DFT results

Task: estimate the r2SCAN+D3(BJ)-ATM result for NaAlTe<sub>2</sub> (Amm2).
Answer: density of states within about 0.2 eV of the Fermi level 0.393 states/eV per atom and mean Fermi velocity 6.067 10⁵ m/s